{"formula": "clean Pd(111) surface", "case": "surface Pd atom (bonded to 9 Pd, and to Cl of the adsorbate; level with the adsorbate-free surface's top heavy atom; one of 6 alike) beside reacted Si2Cl6 (split into Cl3Si (on Pd), 2 × Cl (on Pd) and ClSi (on Pd)), adsorbed at an areal density of 0.95/nm²", "xc": "RPBE ΔSCF on r2SCAN+rVV10 geometries", "remark": "its lab check passed, but had no case like this; other products may be lower", "Pd 3d5/2 core-level binding energy (CLBE, Fermi-level reference, aligned to one measured peak) [eV]": 334.98, "Pd 3d5/2 chemical shift referenced to the substrate's own Pd 3d5/2 line [eV]": -0.11}